First-principles data

crystal; space group; system; theory; result
ZnMgK₂F₆; P4/mmm; -; a learned potential, on slabs that it relaxed and DFT didn't; "mean surface energy of the equilibrium shape, from slabs that a learned potential relaxed and DFT didn't 0.62 J/m²; share of the equilibrium shape on its main form of face, from slabs that a learned potential relaxed and DFT didn't 61 %; flatness of the equilibrium shape, from slabs that a learned potential relaxed and DFT didn't 1.02; elongation of the equilibrium shape, from slabs that a learned potential relaxed and DFT didn't 1; sphericity of the equilibrium shape, from slabs that a learned potential relaxed and DFT didn't 0.852"
monazite lanthanum(III) phosphate; -; -; a learned potential, on slabs that it relaxed and DFT didn't; "mean surface energy of the equilibrium shape, from slabs that a learned potential relaxed and DFT didn't 0.88 J/m²; share of the equilibrium shape on its main form of face, from slabs that a learned potential relaxed and DFT didn't 42 %; flatness of the equilibrium shape, from slabs that a learned potential relaxed and DFT didn't 1.05; elongation of the equilibrium shape, from slabs that a learned potential relaxed and DFT didn't 1.542; sphericity of the equilibrium shape, from slabs that a learned potential relaxed and DFT didn't 0.86"
barium zinc niobium oxide; P3̄m1; face: (0 0 1); a learned potential, on slabs that it relaxed and DFT didn't; "mean surface energy of the equilibrium shape, from slabs that a learned potential relaxed and DFT didn't 1.17 J/m²; share of the equilibrium shape on its main form of face, from slabs that a learned potential relaxed and DFT didn't 39 %; flatness of the equilibrium shape, from slabs that a learned potential relaxed and DFT didn't 1.14; elongation of the equilibrium shape, from slabs that a learned potential relaxed and DFT didn't 1; sphericity of the equilibrium shape, from slabs that a learned potential relaxed and DFT didn't 0.96; share of the equilibrium shape on {001}, from slabs that a learned potential relaxed and DFT didn't 3 %"
AlB2-type Ga₂Ca; P6/mmm; face: (0 0 1); a learned potential, on slabs that it relaxed and DFT didn't; "mean surface energy of the equilibrium shape, from slabs that a learned potential relaxed and DFT didn't 0.81 J/m²; share of the equilibrium shape on its main form of face, from slabs that a learned potential relaxed and DFT didn't 96 %; flatness of the equilibrium shape, from slabs that a learned potential relaxed and DFT didn't 1.11; elongation of the equilibrium shape, from slabs that a learned potential relaxed and DFT didn't 1; sphericity of the equilibrium shape, from slabs that a learned potential relaxed and DFT didn't 0.90; share of the equilibrium shape on {001}, from slabs that a learned potential relaxed and DFT didn't 2.7 %"
Sb3Te2Se2; C2/m; -; a learned potential, on slabs that it relaxed and DFT didn't; "mean surface energy of the equilibrium shape, from slabs that a learned potential relaxed and DFT didn't 0.32 J/m²; share of the equilibrium shape on its main form of face, from slabs that a learned potential relaxed and DFT didn't 16 %; flatness of the equilibrium shape, from slabs that a learned potential relaxed and DFT didn't 1.171; elongation of the equilibrium shape, from slabs that a learned potential relaxed and DFT didn't 1.14; sphericity of the equilibrium shape, from slabs that a learned potential relaxed and DFT didn't 0.95"
TaRhSi; Pnma; -; a learned potential, on slabs that it relaxed and DFT didn't; "mean surface energy of the equilibrium shape, from slabs that a learned potential relaxed and DFT didn't 2.98 J/m²; share of the equilibrium shape on its main form of face, from slabs that a learned potential relaxed and DFT didn't 37 %; flatness of the equilibrium shape, from slabs that a learned potential relaxed and DFT didn't 1.03; elongation of the equilibrium shape, from slabs that a learned potential relaxed and DFT didn't 1.01; sphericity of the equilibrium shape, from slabs that a learned potential relaxed and DFT didn't 0.96"
cobalt monoarsenide; Pnma; -; a learned potential, on slabs that it relaxed and DFT didn't; "mean surface energy of the equilibrium shape, from slabs that a learned potential relaxed and DFT didn't 1.37 J/m²; share of the equilibrium shape on its main form of face, from slabs that a learned potential relaxed and DFT didn't 31.9 %; flatness of the equilibrium shape, from slabs that a learned potential relaxed and DFT didn't 1.09; elongation of the equilibrium shape, from slabs that a learned potential relaxed and DFT didn't 1.01; sphericity of the equilibrium shape, from slabs that a learned potential relaxed and DFT didn't 0.94"
Cr₅O₁₂; Pbcn; -; a learned potential, on slabs that it relaxed and DFT didn't; "mean surface energy of the equilibrium shape, from slabs that a learned potential relaxed and DFT didn't 0.85 J/m²; share of the equilibrium shape on its main form of face, from slabs that a learned potential relaxed and DFT didn't 21 %; flatness of the equilibrium shape, from slabs that a learned potential relaxed and DFT didn't 1.05; elongation of the equilibrium shape, from slabs that a learned potential relaxed and DFT didn't 1.15; sphericity of the equilibrium shape, from slabs that a learned potential relaxed and DFT didn't 0.95"
Ba₃GeO₅; I4/mcm; -; a learned potential, on slabs that it relaxed and DFT didn't; "mean surface energy of the equilibrium shape, from slabs that a learned potential relaxed and DFT didn't 0.90 J/m²; share of the equilibrium shape on its main form of face, from slabs that a learned potential relaxed and DFT didn't 48 %; flatness of the equilibrium shape, from slabs that a learned potential relaxed and DFT didn't 1; elongation of the equilibrium shape, from slabs that a learned potential relaxed and DFT didn't 1.085; sphericity of the equilibrium shape, from slabs that a learned potential relaxed and DFT didn't 0.93"
β-Gd₂B₄O₉; -; -; a learned potential, on slabs that it relaxed and DFT didn't; "mean surface energy of the equilibrium shape, from slabs that a learned potential relaxed and DFT didn't 1.09 J/m²; share of the equilibrium shape on its main form of face, from slabs that a learned potential relaxed and DFT didn't 21 %; flatness of the equilibrium shape, from slabs that a learned potential relaxed and DFT didn't 1.196; elongation of the equilibrium shape, from slabs that a learned potential relaxed and DFT didn't 1.13; sphericity of the equilibrium shape, from slabs that a learned potential relaxed and DFT didn't 0.91"
T′-phase lanthanum copper oxide; -; -; a learned potential, on slabs that it relaxed and DFT didn't; "mean surface energy of the equilibrium shape, from slabs that a learned potential relaxed and DFT didn't 1.17 J/m²; share of the equilibrium shape on its main form of face, from slabs that a learned potential relaxed and DFT didn't 51 %; flatness of the equilibrium shape, from slabs that a learned potential relaxed and DFT didn't 1.106; elongation of the equilibrium shape, from slabs that a learned potential relaxed and DFT didn't 1; sphericity of the equilibrium shape, from slabs that a learned potential relaxed and DFT didn't 0.93"
Cu₂Sr₄O₇; P2₁/c; -; a learned potential, on slabs that it relaxed and DFT didn't; "mean surface energy of the equilibrium shape, from slabs that a learned potential relaxed and DFT didn't 0.99 J/m²; share of the equilibrium shape on its main form of face, from slabs that a learned potential relaxed and DFT didn't 34 %; flatness of the equilibrium shape, from slabs that a learned potential relaxed and DFT didn't 1.28; elongation of the equilibrium shape, from slabs that a learned potential relaxed and DFT didn't 1.16; sphericity of the equilibrium shape, from slabs that a learned potential relaxed and DFT didn't 0.88"
L21 InAg₂Dy; -; -; a learned potential, on slabs that it relaxed and DFT didn't; "mean surface energy of the equilibrium shape, from slabs that a learned potential relaxed and DFT didn't 1.36 J/m²; share of the equilibrium shape on its main form of face, from slabs that a learned potential relaxed and DFT didn't 38 %; flatness of the equilibrium shape, from slabs that a learned potential relaxed and DFT didn't 1; elongation of the equilibrium shape, from slabs that a learned potential relaxed and DFT didn't 1; sphericity of the equilibrium shape, from slabs that a learned potential relaxed and DFT didn't 0.98"
Cu2HgSiTe2Se2; C2; -; a learned potential, on slabs that it relaxed and DFT didn't; "mean surface energy of the equilibrium shape, from slabs that a learned potential relaxed and DFT didn't 0.48 J/m²; share of the equilibrium shape on its main form of face, from slabs that a learned potential relaxed and DFT didn't 26 %; flatness of the equilibrium shape, from slabs that a learned potential relaxed and DFT didn't 1.303; elongation of the equilibrium shape, from slabs that a learned potential relaxed and DFT didn't 1.02; sphericity of the equilibrium shape, from slabs that a learned potential relaxed and DFT didn't 0.92"
dilithium cuprate; Immm; -; a learned potential, on slabs that it relaxed and DFT didn't; "mean surface energy of the equilibrium shape, from slabs that a learned potential relaxed and DFT didn't 0.795 J/m²; share of the equilibrium shape on its main form of face, from slabs that a learned potential relaxed and DFT didn't 53 %; flatness of the equilibrium shape, from slabs that a learned potential relaxed and DFT didn't 1.42; elongation of the equilibrium shape, from slabs that a learned potential relaxed and DFT didn't 1.15; sphericity of the equilibrium shape, from slabs that a learned potential relaxed and DFT didn't 0.83"
C₅N₆; P3₂21; -; a learned potential, on slabs that it relaxed and DFT didn't; "mean surface energy of the equilibrium shape, from slabs that a learned potential relaxed and DFT didn't 0.13 J/m²; share of the equilibrium shape on its main form of face, from slabs that a learned potential relaxed and DFT didn't 35 %; flatness of the equilibrium shape, from slabs that a learned potential relaxed and DFT didn't 1; elongation of the equilibrium shape, from slabs that a learned potential relaxed and DFT didn't 1.27; sphericity of the equilibrium shape, from slabs that a learned potential relaxed and DFT didn't 0.944"
perovskite scandium chromite; -; -; a learned potential, on slabs that it relaxed and DFT didn't; "mean surface energy of the equilibrium shape, from slabs that a learned potential relaxed and DFT didn't 1.96 J/m²; share of the equilibrium shape on its main form of face, from slabs that a learned potential relaxed and DFT didn't 67 %; flatness of the equilibrium shape, from slabs that a learned potential relaxed and DFT didn't 1.11; elongation of the equilibrium shape, from slabs that a learned potential relaxed and DFT didn't 1.008; sphericity of the equilibrium shape, from slabs that a learned potential relaxed and DFT didn't 0.93"
chalcopyrite silver selenogallate; I4̄2d; -; a learned potential, on slabs that it relaxed and DFT didn't; "mean surface energy of the equilibrium shape, from slabs that a learned potential relaxed and DFT didn't 0.50 J/m²; share of the equilibrium shape on its main form of face, from slabs that a learned potential relaxed and DFT didn't 40 %; flatness of the equilibrium shape, from slabs that a learned potential relaxed and DFT didn't 1; elongation of the equilibrium shape, from slabs that a learned potential relaxed and DFT didn't 1.18; sphericity of the equilibrium shape, from slabs that a learned potential relaxed and DFT didn't 0.928"
dolomite-type SrMgC₂O₆; -; -; a learned potential, on slabs that it relaxed and DFT didn't; "mean surface energy of the equilibrium shape, from slabs that a learned potential relaxed and DFT didn't 0.61 J/m²; share of the equilibrium shape on its main form of face, from slabs that a learned potential relaxed and DFT didn't 81 %; flatness of the equilibrium shape, from slabs that a learned potential relaxed and DFT didn't 1.337; elongation of the equilibrium shape, from slabs that a learned potential relaxed and DFT didn't 1; sphericity of the equilibrium shape, from slabs that a learned potential relaxed and DFT didn't 0.86"
Cu₄Ti₃; I4/mmm; face: (1 0 7); a learned potential, on slabs that it relaxed and DFT didn't; "mean surface energy of the equilibrium shape, from slabs that a learned potential relaxed and DFT didn't 2.339 J/m²; share of the equilibrium shape on its main form of face, from slabs that a learned potential relaxed and DFT didn't 22 %; flatness of the equilibrium shape, from slabs that a learned potential relaxed and DFT didn't 1; elongation of the equilibrium shape, from slabs that a learned potential relaxed and DFT didn't 1; sphericity of the equilibrium shape, from slabs that a learned potential relaxed and DFT didn't 0.97; share of the equilibrium shape on {107}, from slabs that a learned potential relaxed and DFT didn't 20 %"
aluminium monosulfide; P6₃/mmc; face: (2 1 3); a learned potential, on slabs that it relaxed and DFT didn't; "mean surface energy of the equilibrium shape, from slabs that a learned potential relaxed and DFT didn't 0.27 J/m²; share of the equilibrium shape on its main form of face, from slabs that a learned potential relaxed and DFT didn't 80 %; flatness of the equilibrium shape, from slabs that a learned potential relaxed and DFT didn't 7.38; elongation of the equilibrium shape, from slabs that a learned potential relaxed and DFT didn't 1; sphericity of the equilibrium shape, from slabs that a learned potential relaxed and DFT didn't 0.52; share of the equilibrium shape on {213}, from slabs that a learned potential relaxed and DFT didn't 13 %"
GaCsSe₃; P2₁/c; -; a learned potential, on slabs that it relaxed and DFT didn't; "mean surface energy of the equilibrium shape, from slabs that a learned potential relaxed and DFT didn't 0.24 J/m²; share of the equilibrium shape on its main form of face, from slabs that a learned potential relaxed and DFT didn't 48 %; flatness of the equilibrium shape, from slabs that a learned potential relaxed and DFT didn't 1.1; elongation of the equilibrium shape, from slabs that a learned potential relaxed and DFT didn't 2.622; sphericity of the equilibrium shape, from slabs that a learned potential relaxed and DFT didn't 0.82"
Al₃Se₂S₂; C2/m; -; a learned potential, on slabs that it relaxed and DFT didn't; "mean surface energy of the equilibrium shape, from slabs that a learned potential relaxed and DFT didn't 0.218 J/m²; share of the equilibrium shape on its main form of face, from slabs that a learned potential relaxed and DFT didn't 34 %; flatness of the equilibrium shape, from slabs that a learned potential relaxed and DFT didn't 1.26; elongation of the equilibrium shape, from slabs that a learned potential relaxed and DFT didn't 1.46; sphericity of the equilibrium shape, from slabs that a learned potential relaxed and DFT didn't 0.86"
Ag3ZnF6; P21/c; -; a learned potential, on slabs that it relaxed and DFT didn't; "mean surface energy of the equilibrium shape, from slabs that a learned potential relaxed and DFT didn't 0.48 J/m²; share of the equilibrium shape on its main form of face, from slabs that a learned potential relaxed and DFT didn't 39 %; flatness of the equilibrium shape, from slabs that a learned potential relaxed and DFT didn't 1.24; elongation of the equilibrium shape, from slabs that a learned potential relaxed and DFT didn't 1.084; sphericity of the equilibrium shape, from slabs that a learned potential relaxed and DFT didn't 0.93"